Calculated properties

Within ωB97X-D3(BJ), the reactant complex of the gas-phase ligand exchange Ir(hfac)(CO)2 + AlCl3 → IrCl(CO)2 + Al(hfac)Cl2 (singlet; hfac: hexafluoroacetylacetonate) is found to have an Ir–O distance (bond broken in the reaction) of 2.10 angstrom, a Mayer bond index of the Ir-O bond that the reaction cleaves of 0.61, an Al–Cl distance (bond broken in the reaction) of 2.12 angstrom, a Mayer bond index of the Al-Cl bond that the reaction cleaves of 1.10, a d(Ir–Cl) for the bond formed by the reaction of 3.12 angstrom and a MBO of the Ir–Cl bond that forms in the reaction of 0.10.

Within ωB97X-D3(BJ), the transition state of the gas-phase ligand exchange Ir(hfac)(CO)2 + Si2H6 → IrH(CO)2 + CF3C(O)CHC(CF3)OSiH2SiH3 (singlet path, step 1 of 2; hfac: hexafluoroacetylacetonate) is found to have an Ir–O distance (bond broken in the reaction) of 2.06 angstrom, a Mayer bond index of the Ir-O bond that the reaction cleaves of 0.44, a Si–H distance (bond broken in the reaction) of 1.86 angstrom, a Mayer bond index of the Si-H bond that the reaction cleaves of 0.32, a d(Ir–H) for the bond formed by the reaction of 1.61 angstrom and a MBO of the Ir–H bond that forms in the reaction of 0.64.